DFT (r2SCAN) predicts that ordered BiSb₃Te₄.₅S₁.₅ (space group Pm) (remark: doubtful: it includes the strain energy of another functional's geometry) has an energy of mixing from BiSb3S6 and BiSb3Te6 in the P21/m structure of 11.34 meV/atom.